DFT results

With DD-PBE0 on HSE06 geometries, we obtain for the H–Te complex (H_i–Te_P) in cubic gallium phosphide (charge +1, spin 1/2, about Cs symmetry, nucleus: Te with 4 Ga at 2.62 to 2.66 Å and 1 H at 2.64 Å, part of the defect, 5.98 Å from the atom with the most spin) (remark: this charge is never the stable one; the isotropic part lacks core polarization) a Fermi contact hyperfine coupling of ¹²⁵Te of 6.88 MHz and an anisotropic ¹²⁵Te hyperfine constant b (A∥ = a + 2b) of -6.25 MHz.
Calculations on the Te–Sb complex (Te_Si–Sb_Si) in diamond cubic silicon (charge 0, spin 1/2, about C3v symmetry, nucleus: Te with 3 Si at 2.56 to 2.57 Å and 1 Sb at 3.25 Å, part of the defect, 2.56 Å from the atom with the most spin) with DD-PBE0 on HSE06 geometries (remark: the cell is far too small for this state; the isotropic part lacks core polarization) yield a Fermi contact hyperfine coupling of ¹²⁵Te of -1769 MHz and an anisotropic ¹²⁵Te hyperfine constant b (A∥ = a + 2b) of -40.2 MHz.